[r2SCAN+rVV10] Sr8O7 (strontium oxide) (space group P4/mmm): net magnetization = 0.00 Bohr magnetons per atom
[DFT-r2SCAN] BaZnAl4Si2 (barium zinc aluminum silicide) (space group R-3m): formation energy = -0.20 eV atom⁻¹